Computed values

r2SCAN on r2SCAN+rVV10 geometries run on OH-terminated β-Ga₂O₃(010) with 5.8 terminal and 5.8 bridging hydroxyls per nm², O atom (in CH4GaO; bonded to H and Ga, and to Ga of the surface; accepting an H bond from O) of the adsorbed product of the step O-GaMe2* + H2O → O-GaMe(OH)* + CH4 (earlier: GaMe3 binds at O-H and loses Me as CH4), surface concentration Γ = 0.73 nm⁻² (remark: the product may have lower forms) finished: ground-state Bader charge of O = -1.29 e, O Bader charge (core-hole state, incl. hole charge) = -0.80 e, change in adsorbate Bader electron population from the ground state to the core-hole state (overestimates electron transfer) = 0.25
r2SCAN on r2SCAN+rVV10 geometries run on hydroxylated α-Al₂O₃(0001) surface with 15.3 bridging OH groups per nm², O atom (in a molecule with no bond to the surface; bonded to C and Hf; one of 4 alike) of intact adsorbed Hf(OtBu)4, surface concentration Γ = 0.73 nm⁻² finished: ground-state Bader charge of O = -1.25 e, O Bader charge (core-hole state, incl. hole charge) = -0.71 e, change in adsorbate Bader electron population from the ground state to the core-hole state (overestimates electron transfer) = 0.05, spread of initial-state O 1s binding-energy shifts over like sites (maximum minus minimum) = 0.17 eV
r²SCAN run on hexagonal La2O3 [P-3m1], N on O's site next to Si on La's site, charge 0, on the O site with 4 La at 2.37 to 2.45 Å finished: Bader effective charge of an individual O atom at a distance of 2.1 Å from the defect center = -1.52 e, mean Bader charge per atom for 2 O atoms lying 2.2 Å from the defect center = -1.56 e, Bader effective charge of an individual La atom at a distance of 2.8 Å from the defect center = 2.05 e, mean Bader charge per atom for 2 La atoms lying 3.1 Å from the defect center = 2.07 e, mean Bader charge per atom for 2 O atoms lying 3.4 Å from the defect center = -1.40 e, Bader effective charge of an individual O atom at a distance of 3.5 Å from the defect center = -1.36 e
r²SCAN run on monoclinic HfO2 [P21/c], Sn on Hf's site next to interstitial Cu, charge -1 finished: Bader effective charge of an individual O atom at a distance of 4.5 Å from the defect center = -1.35 e
r²SCAN run on monoclinic ZrO2 [P21/c], Cl on O's site next to La on Zr's site, charge 0, on the O site with 3 Zr at 2.05 to 2.16 Å finished: Bader effective charge of an individual O atom at a distance of 3.6 Å from the defect center = -1.31 e, Bader effective charge of an individual O atom at a distance of 3.8 Å from the defect center = -1.35 e, Bader effective charge of an individual O atom at a distance of 3.9 Å from the defect center = -1.30 e, Bader effective charge of an individual Zr atom at a distance of 4.2 Å from the defect center = 2.65 e, Bader effective charge of an individual O atom at a distance of 4.6 Å from the defect center = -1.35 e, Bader effective charge of an individual O atom at a distance of 4.9 Å from the defect center = -1.34 e
r2SCAN on r2SCAN+rVV10 geometries run on low-cristobalite SiO₂ (101) facet terminated by single silanols at 4.9/nm², surface O atom (bonded to H and Si, and to In of the adsorbate; donating an H bond to O; 0.1 Å below the adsorbate-free surface's top heavy atom) beside the adsorbed product of the step O-InMe2* + NH3 → O-InMe(NH2)* + CH4 (earlier: InMe3 binds at O-H and loses Me as CH4), surface concentration Γ = 0.61 nm⁻² (remark: the product may have lower forms) finished: ground-state Bader charge of O = -1.47 e, O Bader charge (core-hole state, incl. hole charge) = -0.91 e
r2SCAN on r2SCAN+rVV10 geometries run on hydroxylated anatase TiO2(001), with 4.7 terminal OH per nm², surface O atom (bonded to Ti, and to Ti of the adsorbate; level with the adsorbate-free surface's top heavy atom; one of 2 alike) beside the adsorbed product of the step O-H* + O-TiI3* → (O)2TiI2* + HI (earlier: TiI4 binds at O-H and loses I as HI), coverage 0.78 per nm² (remark: the real surface's full reconstruction is left out; the product may have lower forms) finished: ground-state Bader charge of O = -1.08 e, O Bader charge (core-hole state, incl. hole charge) = -0.69 e, spread of initial-state O 1s binding-energy shifts over like sites (maximum minus minimum) = 0.06 eV
r2SCAN on r2SCAN+rVV10 geometries run on bare InP(110), O atom (bonded to O, and to In of the surface) of intact adsorbed O2, coverage 0.68 per nm² (remark: a bond of the surface opens) finished: ground-state Bader charge of O = -0.73 e
r2SCAN on r2SCAN+rVV10 geometries run on a-Si₂N₂O whose surface holds 1.7 NH₂, 3.4 OH and 3.4 NH per nm², O atom (in C2HF3O2; bonded to H and C; accepting an H bond from O) of reacted CF3COOH (inserted into a surface Si-N bond), surface concentration Γ = 0.85 nm⁻² (remark: one small patch, and a learned potential made the glass; the surface is metastable, as it has a lower form; other products may be lower) finished: ground-state Bader charge of O = -1.17 e, O Bader charge (core-hole state, incl. hole charge) = -0.74 e, change in adsorbate Bader electron population from the ground state to the core-hole state (overestimates electron transfer) = 0.27